DFT-PBE predicts that DyNi4B4 (space group P42/nmc, #137) (remark: 4f moments left out) has a magnetic moment of 0.0 μB/atom.

PBE0 predicts that LaF3 (space group P63/mmc, #194) has a magnetic moment of 0.0 μB/atom.

DFT-r2SCAN gives LiSn2As2 (space group R-3m, #166) a magnetic moment of 0.0 μB/atom.

DFT-r2SCAN predicts that CsHgBO3 (space group C2/c, #15) has a magnetic moment of 0.0 μB/atom.

DFT-r2SCAN gives KBiClF7 (space group C2/m, #12) a magnetic moment of 0.0 μB/atom.

r2SCANh gives AgAl3S5 (space group P1, #1) a magnetic moment of 0.0 μB/atom.

LAK predicts that Li6AlP3 (space group Cm) has a magnetic moment of 0.0 μB/atom.

DFT-PBE gives Gd7O3N5 (space group R3m, #160) a magnetic moment of 2.3 μB/atom.

DFT-r2SCAN predicts that Li2ScPd2As2 (space group R-3m, #166) has a magnetic moment of 0.0 μB/atom.

r2SCAN+rVV10 gives HgF2 (space group P-62m) a magnetic moment of 0.0 μB/atom.

r2SCAN+D4 gives SbPO2F6 (space group P-1, #2) a magnetic moment of 0.0 μB/atom.

r2SCAN+rVV10 predicts that ZnCoSe2 (space group I-42d, #122) has a magnetic moment of 0.0 μB/atom.